Calculations on Sb on Ti's site in Pb2ZrTiO6 in R3m with DFT-HSE06 (remark: this charge state isn't settled) yield a dNN(Sb–O) at q = +1 of 1.96 Å, an antimony displacement from the lattice site in the +1 charge state of 0.13 Å, a dNN(Sb–O) at q = -1 of 2.06 Å and an antimony displacement from the lattice site in the -1 charge state of 0.13 Å.

Calculations on substitutional Sb on the Si site (Sb(Si)) in low quartz (silicon dioxide) with DFT-HSE06 yield a dNN(Sb–O) at q = +1 of 1.83 Å, an antimony displacement from the lattice site in the +1 charge state of 0.07 Å, a dNN(Sb–O) at q = 0 of 1.91 Å, an antimony displacement from the lattice site in the 0 charge state of 0.31 Å, a dNN(Sb–O) at q = -1 of 2.01 Å and an antimony displacement from the lattice site in the -1 charge state of 0.72 Å.

Calculations on substitutional Sb on the Ta site (Sb(Ta)) in B-tantala with DFT-r2SCAN yield a dNN(Sb–O) at q = +1 of 1.94 Å, an antimony displacement from the lattice site in the +1 charge state of 0.17 Å, a dNN(Sb–O) at q = 0 of 1.91 Å, an antimony displacement from the lattice site in the 0 charge state of 0.10 Å, a dNN(Sb–O) at q = -2 of 1.99 Å and an antimony displacement from the lattice site in the -2 charge state of 0.12 Å.

Calculations on substitutional Sb on the Ti site (Sb(Ti)) in tetragonal BTO with DFT-HSE06 (remark: the perfect host is probably unstable at 0 K) yield a dNN(Sb–O) at q = +1 of 1.97 Å, an antimony displacement from the lattice site in the +1 charge state of 0.15 Å, a dNN(Sb–O) at q = 0 of 1.97 Å, an antimony displacement from the lattice site in the 0 charge state of 0.14 Å, a dNN(Sb–O) at q = -1 of 2.01 Å and an antimony displacement from the lattice site in the -1 charge state of 0.03 Å.

Calculations on substitutional Sb on the Zr site (Sb(Zr)) in baddeleyite (zirconium dioxide) with DD-RSH-CAM yield a dNN(Sb–O) at q = +1 of 1.94 Å, an antimony displacement from the lattice site in the +1 charge state of 0.19 Å, a dNN(Sb–O) at q = -1 of 2.01 Å and an antimony displacement from the lattice site in the -1 charge state of 0.23 Å.

With DD-RSH-CAM, we obtain for substitutional Sb on the Mg site (Sb(Mg)) in magnesia in Fm-3m a dNN(Sb–O) at q = +3 of 1.97 Å, an antimony displacement from the lattice site in the +3 charge state of 0.00 Å, a dNN(Sb–O) at q = +1 of 2.21 Å, an antimony displacement from the lattice site in the +1 charge state of 0.00 Å, a dNN(Sb–O) at q = -1 of 2.17 Å and an antimony displacement from the lattice site in the -1 charge state of 0.49 Å.